DFT results

compound & symmetry & theory & result \\
\hline
LaCu2Sn2 & I4/mmm & DFT (r2SCAN) & Cu–Sn nearest-neighbor distance 2.59 Å; La–Sn nearest-neighbor distance 3.46 Å \\
monoclinic Na$_4$MgSi$_2$Te$_6$ & C2, No. 5 & r2SCAN+rVV10 & first-neighbor distance r(Si–Si) 2.34 Å; Si–Te nearest-neighbor distance 2.50 Å; Mg–Te nearest-neighbor distance 2.95 Å; Na–Te nearest-neighbor distance 3.12 Å \\
orthorhombic Rb$_2$NaInSb$_2$ & Ibam, No. 72 & r2SCAN+rVV10 & In–Sb nearest-neighbor distance 2.92 Å; Na–Sb nearest-neighbor distance 3.17 Å; Rb–Sb nearest-neighbor distance 3.69 Å \\
orthorhombic W$_5$Pt$_3$ & Cmmm, No. 65 & DFT (r2SCAN) & first-neighbor distance r(Pt–Pt) 2.74 Å; first-neighbor distance r(W–W) 2.76 Å; W–Pt nearest-neighbor distance 2.79 Å \\
Zr6CrRu5 & Immm & DFT (r2SCAN) & Zr–Ru nearest-neighbor distance 2.82 Å; Zr–Cr nearest-neighbor distance 2.84 Å \\
rhombohedral CaGa$_2$Sb$_2$O$_7$ & R32, No. 155 & DFT (r2SCAN) & Ga–O nearest-neighbor distance 1.80 Å; Sb–O nearest-neighbor distance 1.97 Å; Ca–O nearest-neighbor distance 2.43 Å \\
monoclinic La$_6$Ge$_2$PTe$_3$ & C2/m, No. 12 & r2SCAN+rVV10 & La–Ge nearest-neighbor distance 3.03 Å; La–P nearest-neighbor distance 3.04 Å; La–Te nearest-neighbor distance 3.28 Å \\
hexagonal Ca$_3$AuIn$_3$Sn$_2$ & P$\bar{6}$2m, No. 189 & DFT (r2SCAN) & Au–In nearest-neighbor distance 2.94 Å; In–Sn nearest-neighbor distance 2.98 Å; Ca–Au nearest-neighbor distance 3.11 Å \\
orthorhombic TiIrZn & Cmcm, No. 63 & DFT (r2SCAN) & first-neighbor distance r(Zn–Zn) 2.50 Å; Ti–Ir nearest-neighbor distance 2.60 Å \\
tetragonal FeRh$_4$PdGa$_2$ & P4/mmm, No. 123 & DFT (r2SCAN) & Fe–Rh nearest-neighbor distance 2.56 Å; Rh–Ga nearest-neighbor distance 2.56 Å; Rh–Pd nearest-neighbor distance 2.67 Å \\
C7H18N2 & Cmc21 & r2SCAN+rVV10 & H–N nearest-neighbor distance 1.02 Å; C–H nearest-neighbor distance 1.10 Å \\
tetragonal TiNi$_9$As$_2$ & P4/mmm, No. 123 & DFT (r2SCAN) & first-neighbor distance r(Ni–Ni) 2.50 Å; Ni–As nearest-neighbor distance 2.51 Å; Ti–Ni nearest-neighbor distance 2.51 Å \\
orthorhombic CaPd$_3$Sn$_2$ & Pnma, No. 62 & DFT (r2SCAN) & Pd–Sn nearest-neighbor distance 2.65 Å; Ca–Pd nearest-neighbor distance 2.99 Å \\
NaTl3Mn2Cl8 & P-3m1 & r2SCAN+U+rVV10 & Mn–Cl nearest-neighbor distance 2.31 Å; Na–Cl nearest-neighbor distance 2.67 Å; Tl–Cl nearest-neighbor distance 2.94 Å \\
orthorhombic RbAuThTe$_3$ & Cmcm, No. 63 & r2SCAN+rVV10 & Au–Te nearest-neighbor distance 2.77 Å; Th–Te nearest-neighbor distance 3.12 Å; Rb–Te nearest-neighbor distance 3.63 Å \\
Gd3Tl5 & Cmcm & DFT (r2SCAN) & first-neighbor distance r(Tl–Tl) 3.11 Å; Gd–Tl nearest-neighbor distance 3.12 Å \\